Cr₂Li₃MnS₆ in C2/m by r²SCAN => formation energy per atom -1.2 eV atom⁻¹
Er5S7 in C2/m by r²SCAN => formation energy per atom -2.4 eV atom⁻¹
Bi₂K₂Se₆Sn in P3̄1m by r2SCAN+rVV10 => formation energy per atom -0.8 eV atom⁻¹
Tl2HgPu3O12 in P-1 by r2SCAN+U => formation energy per atom -1.9 eV atom⁻¹
Sb₂Se₆Tl₃Tm in C2/m by r2SCAN+rVV10 => formation energy per atom -0.8 eV atom⁻¹
AuGa₄La in P2₁/m by r²SCAN => formation energy per atom -0.5 eV atom⁻¹
ScTi6Ge4 in R-3m by r²SCAN => formation energy per atom -0.6 eV atom⁻¹
Ag2Al5 in R-3m by r²SCAN => formation energy per atom 0.0 eV atom⁻¹
Ga₄PdRu₂ in I4/mmm by r²SCAN => formation energy per atom -0.4 eV atom⁻¹
FrSbS2 in C2/c by r2SCAN+rVV10 => formation energy per atom -0.8 eV atom⁻¹
CuZnSb in F-43m by r²SCAN => formation energy per atom 0.0 eV atom⁻¹
Ag₃Mg₂ in Fdd2 by r²SCAN => formation energy per atom -0.2 eV atom⁻¹
Br₄Cu₂KTl in I222 by r2SCAN+rVV10 => formation energy per atom -0.9 eV atom⁻¹
Ca₃Cu₂Ge₃ in Cmcm by r²SCAN => formation energy per atom -0.6 eV atom⁻¹
Co2ZnGe in P4/mmm by r²SCAN => formation energy per atom 0.0 eV atom⁻¹
Ca2Pt2ZnIn3 in Cm by r²SCAN => formation energy per atom -0.8 eV atom⁻¹